DFT results

* pristine TiN(100) against an amorphous SiO$_2$ surface carrying 4.1 OH groups per nm², initial uptake of WF6 after the inhibitor acetylacetone (enol) (100 Pa; a full layer wherever it stays), precursor at 10 Pa: transition-state theory on optB88-vdW//r2SCAN+rVV10 (no better than guessing on published processes) (remark: r2SCAN+rVV10 missed its lab check on sticking probabilities; first steps on ideal surfaces, not a film's selectivity; one patch of a glass that a learned potential made; the slab has a lower form; this approach missed its lab check on selectivity; uptake on TiN(100) may be too high) log₁₀(r(TiN(100))/r(SiO$_2$)), T = 250 °C -9.8, log₁₀(r(TiN(100))/r(SiO$_2$)), T = 400 °C -7.7